{"formula": "[WO3(H3SiO4)]⁻(aq)", "case": "tetrahedral, singlet, ligand bound by 1 O, protonated at O ×3; ligand, in any protonation state: silicate", "xc": "B3LYP-D4/C-PCM with no outer waters", "length of the O–H bond to the most positive H atom [angstrom]": 0.969, "ZPE correction [kJ/mol]": 145.5, "CN of W": 4}
{"formula": "reduced-density amorphous InGaZnO4 (ρ = 4.75 g cm⁻³)", "case": "O atom (bonded to 1 In, 1 Ga and 1 Zn; 3.28 Å from the defect) at an O vacancy (charge +2; the missing O was bonded to 1 In and 3 Zn; nearest metals In at 2.0 Å, Zn at 2.0 Å, Zn at 2.3 Å, Zn at 3.1 Å and Zn at 3.2 Å)", "xc": "HSE06 on r2SCAN geometries", "remark": "such values missed their lab check; a learned potential made the glass", "¹⁷O quadrupolar coupling constant C_Q [MHz]": 4.51}
{"formula": "H/Si(100)-(2×1) at one H per dimer atom", "case": "reaction SiH3Me → SiH2Me* + H* (opening one of the surface's Si-Si bonds; SiH3Me = methylsilane), A = 1.18 nm² per cell", "xc": "ωB97M-V//r2SCAN+rVV10", "remark": "not checked against measurements", "final-state energy with products adsorbed, relative to reactants at infinite separation [eV]": -0.32}
{"formula": "molybdenum disilicide (MoSi2)", "sg": "I4/mmm, No. 139", "case": "S replacing Si at a stacking fault with (110) fault plane, rigid-body shift (1/4)[1-11]", "xc": "r²SCAN", "Bader charge of S at the site nearest the fault plane [e]": -0.90, "d_min(S–X) at the site nearest the fault plane, X = any neighboring atom [angstrom]": 2.488, "QTAIM charge of S at a site remote from the fault [e]": -0.88, "distance between S and its closest neighboring atom, far from the fault [angstrom]": 2.545, "ΔV_rel at a site remote from the fault plane [Å³]": 1.0}
{"formula": "free-standing SnO2(100) thin film (rutile, P42/mnm, 6 cation layers)", "case": "(2×1) cell, NH-for-O substitution at a coverage of 2 per 30 Å² on each side", "xc": "r2SCAN+rVV10", "remark": "not checked against measurements; sensitive to the arrangement of H", "Δd_1,2/d_bulk (cation layers counted from the higher-vacuum-level face) [%]": 1.5, "Δd_2,3/d_bulk (cation layers counted from the higher-vacuum-level face) [%]": 0.2, "Δd_3,4/d_bulk (cation layers counted from the higher-vacuum-level face) [%]": 0.2, "Δd_4,5/d_bulk (cation layers counted from the higher-vacuum-level face) [%]": 0.3, "Δd_5,6/d_bulk (cation layers counted from the higher-vacuum-level face) [%]": -2.2}
{"formula": "solid Y(C12H19N2)(C5H5)2 (C12H19N2 has SMILES CC(C)[N-]C(NC(C)C)=C1C=CC=C1)", "case": "molecular crystal, space group P21/c, Z = 4 in the primitive cell", "xc": "rev-vdW-DF2", "remark": "this method missed its lab check on differences between like compounds; this functional's sublimation energies depend on the pseudopotentials", "energy of sublimation in the static-lattice approximation [kJ/mol]": 149.8, "latent heat of sublimation at 298 K, estimated by subtracting 2RT from the static energy [kJ/mol]": 144.8, "cohesive energy of the crystal relative to unrelaxed molecules [kJ/mol]": 159.0, "intramolecular energy change on going from the crystal conformation to the relaxed gas-phase conformation [kJ/mol]": -9.3}
{"formula": "antiparallel bilayer of HfS2 on H-MoTe2 in AbA CbA stacking", "case": "atomic planes listed from the bottom, A/B/C for anions, layers strained to share one in-plane unit cell", "xc": "HSE06-D3(BJ) on r2SCAN+rVV10 geometries", "remark": "not checked against measurements", "electrostatic potential offset between vacuum plateaus (top minus bottom) [mV]": -86.6}
{"formula": "the gas-phase dissociative ionization e⁻ + Ti(tBu)Cl3 → TiCl3 + tBu⁺ + 2 e⁻", "xc": "ωB97M-V//ωB97X-D3(BJ)", "remark": "not checked against measurements", "0 K thermochemical threshold energy [eV]": 8.46}
{"formula": "wurtzite Al0.67Sc0.33N with La on 12.5% of the cation sites", "case": "stress-free, one quasi-random Al26Sc16La6N48 cell", "xc": "r2SCAN+rVV10", "Al effective coordination number": 3.9, "mean Al bond length [angstrom]": 1.921, "Sc effective coordination number": 4.1, "mean Sc bond length [angstrom]": 2.106, "La effective coordination number": 4.2, "mean La bond length [angstrom]": 2.355}
{"formula": "Ti + As system (two neutral atoms in free space)", "case": "lowest-lying state found, measured from the free-atom dissociation limit", "xc": "scalar-relativistic CCSD(T)", "remark": "not checked against measurements", "interaction energy at a separation of 0.6 Å [eV]": 687.5, "interaction energy at a separation of 0.7 Å [eV]": 415.6, "interaction energy at a separation of 0.8 Å [eV]": 264.8, "interaction energy at a separation of 0.9 Å [eV]": 170.5, "interaction energy at a separation of 1 Å [eV]": 109.3, "interaction energy at a separation of 1.1 Å [eV]": 69.61}
{"formula": "tetragonal (P42/nmc) ZrO2 co-doped with 12.5 at.% Lu and 12.5 at.% Nb (cation basis)", "case": "zero external stress, random alloy modelled by one Zr24Lu4Nb4O64 SQS", "xc": "HSE", "remark": "not checked against measurements", "average high-frequency dielectric constant ε∞": 4.71}
{"formula": "gaseous Te(OH)", "case": "name: hydroxotellurium", "xc": "ωB97M-V//ωB97X-D3(BJ)", "ΔE for cation relaxation from the neutral equilibrium structure [eV]": -0.09, "energy change on structural relaxation of the anion after vertical electron attachment [eV]": -0.12}
{"formula": "Ni3Al", "sg": "Pm-3m", "case": "C migration by the interstitial mechanism", "xc": "PBEsol on rescaled r2SCAN geometries", "remark": "not checked against measurements; run without spin, though r2SCAN would give the crystal moments", "activation barrier for 3D migration neglecting zero-point vibrational energy [eV]": 2.99, "3D diffusion barrier with r2SCAN zero-point correction [eV]": 2.94}
{"formula": "gaseous TaCl5(NMe3)", "case": "name: pentachloro(trimethylamine)tantalum", "xc": "r2SCAN-D4//ωB97X-D3(BJ)", "remark": "not checked against measurements", "vertical ionisation energy (VIE) [eV]": 9.78, "AIE (cation is a loosely bound fragment complex) [eV]": 8.07, "vertical electron affinity (VEA) [eV]": 1.77, "adiabatic electron affinity [eV]": 2.07, "negative-ion vertical detachment energy [eV]": 2.28}
{"formula": "Ru(0001) slab with an ordered (2×2) overlayer of O adatoms in threefold hcp positions (¼ monolayer)", "case": "Cl atom (bonded to 3 Ru of the surface) of reacted SiMe2Cl2 (split into C2H6ClSi (on O and Ru) and Cl (on Ru)), adsorbate coverage of 0.99 per nm²", "xc": "PBEsol ΔSCF on r2SCAN+rVV10 geometries", "remark": "its lab check passed, but had no case like this; other products may be lower", "Cl 2p3/2 XPS peak position on a Fermi-referenced binding-energy scale calibrated with one measured line [eV]": 198.68}
{"formula": "amorphous indium zinc oxide with an atomic In:Zn ratio of 1:2", "case": "Zn atom (bonded to 4 O at 1.93 to 2.04 Å), defect-free quenched configuration #1", "xc": "r2SCAN with semicore states", "remark": "such values missed their lab check; a learned potential made the glass", "⁶⁷Zn C_Q [MHz]": 33.3}